Calculated properties

r2SCAN run on GdOs2CP (Cmcm) finished: slope of ln(magnetic moment) vs. ln(volume) = 0.02, bulk modulus B = 223 GPa
r2SCAN run on Pt₉Pd₂Fe (P4/mmm) finished: N(EF) including spin-orbit coupling = 1.14 per eV per atom
r2SCAN run on AlNiNb (I4mm) finished: theoretical bandgap energy = 0.0 eV
r2SCAN run on Ga₂Bi₂Cs₂O₇ (P-3m1) finished: valence-band hole effective mass within the ab plane = 24 m₀
r2SCAN run on Pt₃Co₂ (I4/mmm) finished: average Co Bader charge = 0.62 e, average Pt Bader charge = -0.41 e
r2SCAN run on AlCuPd₂Mg₂Y₃ (Amm2) finished: colour parameter L* = 80, a* = 1, colour coordinate b* = 4, C* (CIELAB color) = 4
r2SCAN run on Fe₃MnNb₂ (R-3m) finished: Bader volume averaged over Nb sites = 15.2 Å3, Bader volume averaged over Mn sites = 12.6 Å3, Bader volume averaged over Fe sites = 13.1 Å3
r²SCAN+SOC run on CdLiKO₂ (C2/m) finished: energy separation of the spin-split valence bands = 0.00 meV, k-linear spin-splitting coefficient of the valence band = 0.00 eV Å, spin splitting ΔCB = 0.00 meV, spin-splitting coefficient αCB = 0.00 eV Å
r²SCAN+rVV10 run on TlSrSeBr (R3m) finished: theoretical Eg^dir (with SOC) = 2.60 eV
r²SCAN+rVV10 run on C20H13ClN2O3S (P-1) finished: cell volume per atom = 10 Å³ per atom
r2SCAN run on ZnAuAg₂ (I4/mmm) finished: plasma energy ħω_p = 8.21 eV, root mean square (RMS) electron velocity on the Fermi surface = 12.8 ×10⁵ m/s, resistivity–mean free path product (ρλ) = 9.64 ×10⁻¹⁶ Ω m², lowest Drude plasma frequency = 7.70 eV, largest intraband plasma frequency = 8.45 eV, figure of merit ρλ along the optimal transport axis = 9.02 ×10⁻¹⁶ Ω m²
r²SCAN+rVV10 run on PdTa₂Se₂S₄ (C2/m) finished: average Pd Bader charge = 0.21 e, average Ta Bader charge = 2.04 e, average Se Bader charge = -0.55 e, average S Bader charge = -0.80 e